Compound; Space group; System; Theory; Remark; Result; experimental value
ScInN2; C2/m; -; r2SCAN; -; hole eff. mass (directional harmonic avg.) 0.614 mₑ; -
Pb7Bi4Se13; C2/m; +0.5% uniaxial strain along [100]; r²SCAN+rVV10; -; hole eff. mass (directional harmonic avg.) 0.730 mₑ; -
Ge4SSe2Te; Pm; +1% uniaxial strain along [010]; LDA; -; hole eff. mass (directional harmonic avg.) 0.609 mₑ; -
Sc3GaO6; R3; -; PBEsol; doubtful; hole eff. mass (directional harmonic avg.) 3.362 mₑ; -
SrCaCd4As4; C2/m; -; PBEsol; doubtful: the gap is so narrow that the bands may be inverted; hole eff. mass (directional harmonic avg.) 0.056 mₑ; -
cubic double perovskite strontium magnesium tungstate; -; 2 GPa; PBEsol; -; hole eff. mass (directional harmonic avg.) 1.289 mₑ; -
Y3Si6N11; P4bm; (110) in-plane biaxial strain of -2.25%; PBEsol; -; "hole eff. mass (directional harmonic avg.) 1.499 mₑ; strain energy per atom 13.55 meV atom⁻¹; mean biaxial stress (tension positive) -8.111 GPa"; -
m-lithium zirconium oxide; -; (001) in-plane biaxial strain of -0.5%; PBE; doubtful; hole eff. mass (directional harmonic avg.) 1.484 mₑ; -
Ge2SSe; P2_1/m; uniaxial [100] strain of -0.8%; PBE; -; hole eff. mass (directional harmonic avg.) 0.442 mₑ; -
HfZr3O8; P-4m2; -; PBEsol; doubtful; hole eff. mass (directional harmonic avg.) 1.647 mₑ; -
LaYLuScO6; R3; -; LDA (VWN); -; hole eff. mass (directional harmonic avg.) 1.309 mₑ; -
Al6P4SbAs; Pm; -; LAK; -; hole eff. mass (directional harmonic avg.) 0.334 mₑ; -
CdZnGe2O6; R3; -; WC; doubtful; hole eff. mass (directional harmonic avg.) 2.366 mₑ; -
chalcopyrite zinc germanium diphosphide; I-42d; -; PBE; -; hole eff. mass (directional harmonic avg.) 0.176 mₑ; hole mass 0.5 m_e (chalcopyrite)
CdSnO2; P4/nmm; -; rev-vdW-DF2; -; hole eff. mass (directional harmonic avg.) 0.783 mₑ; -
SiGe5N8; Pm; (001) in-plane biaxial strain of +1%; vdW-DF2; doubtful; hole eff. mass (directional harmonic avg.) 1.895 mₑ; -
Y3AlN4; P3m1; on the lattice of In3AlN4; PBEsol; doubtful; hole eff. mass (directional harmonic avg.) 4.029 mₑ; -
Zn4GeSiO8; I-4; -; PBEsol; -; hole eff. mass (directional harmonic avg.) 2.780 mₑ; -
tetragonal bismuthyl chloride; -; -; PBE+D3(BJ); -; hole eff. mass (directional harmonic avg.) 1.139 mₑ; -
Ge2BiSbTe5; P3m1; -; rev-vdW-DF2; -; hole eff. mass (directional harmonic avg.) 0.062 mₑ; -
Pb2AlNbO6; P4/mmm; -; LDA; -; hole eff. mass (directional harmonic avg.) 0.424 mₑ; -
KCsClI; P4/mmm; -; PBE; doubtful; hole eff. mass (directional harmonic avg.) 1.025 mₑ; -
tetragonal germanium oxide; -; 9 GPa; r2SCAN; -; hole eff. mass (directional harmonic avg.) 1.264 mₑ; -
GaAlS3; Cc; +1.5% (001) biaxial strain, out-of-plane dimension fixed; r2SCAN; -; "hole eff. mass (directional harmonic avg.) 1.517 mₑ; strain energy per atom 1.957 meV atom⁻¹; mean biaxial stress (tension positive) 1.060 GPa"; -